Computed values

When the (001) surface of Sc3RuC4 (space group C2/m) (ending in half a plane of Sc over Sc, 2 C and Ru) is calculated with r2SCAN, the outward relaxation of surface Sc atoms relative to the slab center is -0.19 angstrom. When Mg9CuO10(113) (space group #12) (top layer Mg9CuO10, then Mg9CuO10) is calculated with r2SCAN, the outward relaxation of surface Mg atoms relative to the slab center is 0.00 angstrom and the outward relaxation of surface Cu atoms relative to the slab center is 0.16 angstrom. When Sb2S3(100) (space group #12) (top layer S, then SbS) is calculated with r2SCAN+rVV10, the outward relaxation of surface S atoms relative to the slab center is -0.07 angstrom. When eta-Mn3N2(110) (space group #139) (top layer Mn3N2, then Mn3N2) is calculated with r2SCAN, the outward relaxation of surface Mn atoms relative to the slab center is 0.01 angstrom and the outward relaxation of surface N atoms relative to the slab center is -0.03 angstrom.